Calculations on a Si vacancy near the interface of SiO2 on Si0.75Ge0.25(001) strained to Si (0.6 Å into the Si0.75Ge0.25 from interface 2, at a site bonded to 2 O + 2 Si) with DFT-HSE06 (remark: one site in one model; a metastable level; includes a wider rearrangement of the stack; not converged with the cell's size; this method missed its lab check) yield a vertical charge transition level above the Si0.75Ge0.25 VBM (charge -1 → -2) of 0.99 eV, an E_relax after vertical transition (-1 → -2) of 0.23 eV and a ΔQ (-1/-2) of 2.7 amu^½ Å.
Calculations on the hydrogen interstitial (H_i) in the vicinity of the interface between HfO2/SiO2 and Si0.75Ge0.25(001) coherently strained to silicon (bottom (001) Si0.75Ge0.25/SiO2 interface #4, site 6.6 Å into Si0.75Ge0.25, 2-fold coordinated to Si at q = +1, 1-fold to Si at q = -1) with DFT-HSE06 (remark: one site in one model; a metastable level; this method missed its lab check) yield a vertical charge transition level above the Si0.75Ge0.25 VBM (charge +1 → 0) of 0.81 eV, an E_relax after vertical transition (+1 → 0) of 0.12 eV, a vertical charge transition level above the Si0.75Ge0.25 VBM (charge 0 → +1) of 0.58 eV, an E_relax after vertical transition (0 → +1) of 0.11 eV and a ΔQ (+1/0) of 1.5 amu^½ Å.
Calculations on interstitial H near the interface of Si0.75Ge0.25 strained to Si(001) (4.1 Å into the Si from interface 1, bonded to 2 Si at charge +1, bonded to 1 Si at charge -1) with DFT-HSE06 (remark: one site in one model; a metastable level; this method missed its lab check; includes rebonding) yield a vertical charge transition level above the Si0.75Ge0.25 VBM (charge -1 → 0) of 0.06 eV, an E_relax after vertical transition (-1 → 0) of 0.33 eV and a ΔQ (0/-1) of 5.2 amu^½ Å.